Simulation summary

crystal  space group  case  theory  remark  total magnetic moment per atom [Bohr magnetons per atom]
AlCoPtTi  #216  -  DFT-LDA  not the ground state  0.2
Mn2YGeSi  #107  -  HSE  -  1.6
Pd5Fe4  #139  -  GGA-PBEsol  -  1.5
VNbF6  #139  uniaxially strained by +0.5% along [110]  HSE  -  0.0